Cd$_3$SnSe$_4$ [Cmmm], fixed Cd$_3$ZnSe$_4$ cell by vdW-DF-cx -> density of states within about 0.2 eV of the Fermi level 0.143 states/eV per atom
InAlSb2 [Cm], -0.5% biaxial strain in the (100) plane by GGA-PBE -> density of states within about 0.2 eV of the Fermi level 0.435 states/eV per atom, energy relative to the unstrained cell 0.530 meV/atom, mean in-plane stress, positive in tension -0.463 GPa
TaS$_2$, nanosheet by LDA+SOC -> density of states within about 0.2 eV of the Fermi level 0.708 states/eV per atom
Ag$_5$CuSn$_2$ [Pm], uniaxial strain ∥ [001]: -1.5% by LDA -> density of states within about 0.2 eV of the Fermi level 0.269 states/eV per atom, energy relative to the unstrained cell 0.843 meV/atom, uniaxial stress, positive in tension -0.873 GPa
MoCoSi [P-62m], uniaxial strain ∥ [11-20]: -0.75% by r²SCAN -> density of states within about 0.2 eV of the Fermi level 0.940 states/eV per atom
CuSb$_2$GaTe$_5$ [P3m1] by PBEsol+D3(BJ) -> density of states within about 0.2 eV of the Fermi level 0.292 states/eV per atom
MnCoPdNi [Pmm2], +2% equibiaxial strain in (010) by r²SCAN -> density of states within about 0.2 eV of the Fermi level 0.557 states/eV per atom, mean Fermi velocity 4.067 10⁵ m/s, spin polarisation near the Fermi level -51.69 %, largest spin moment on one atom 3.810 μB
CdO [P4/nmm] by r²SCAN (remark: doubtful) -> density of states within about 0.2 eV of the Fermi level 0.087 states/eV per atom